With DFT (PBEsol), we obtain for Cu1 Mn1 (Pmma) (2 + 2 superlattice) a density of 8.923 g/cm^3, a mean NN distance of 2.288 angstrom, a cell length a of 6.745 angstrom, a unit-cell edge length b of 2.425 angstrom, a cell parameter along the c axis of 8.090 angstrom and a mean bond length at the Mn site for 11-fold coordination of 2.469 angstrom.

With r2SCAN meta-GGA, we obtain for As2 Ba1 Co1 Rh1 (I-4m2) a density of 7.303 g/cm^3, a mean NN distance of 2.589 angstrom, a cell length a of 3.952 angstrom, a cell parameter along the c axis of 13.07 angstrom and a mean bond length at the As site for 4-fold coordination of 2.388 angstrom.

With HSE06 hybrid DFT, we obtain for Pb1 S1 Se1 (P2/m) (1 + 1 superlattice) a density of 5.857 g/cm^3, a mean NN distance of 2.480 angstrom, a cell length a of 5.537 angstrom, a unit-cell edge length b of 4.524 angstrom, a cell parameter along the c axis of 7.219 angstrom and a conventional unit-cell parameter β of 93.85 °.

Calculations on Ca2 Cl6 Li1 Na1 (R3) (1 + 1 superlattice) with HSE06 hybrid DFT yield a density of 2.127 g/cm^3, a mean NN distance of 2.667 angstrom, a cell length a of 6.845 angstrom, a cell parameter along the c axis of 18.63 angstrom, a mean bond length at the Li site for 6-fold coordination of 2.650 angstrom and a mean bond length at the Na site for 6-fold coordination of 2.818 angstrom.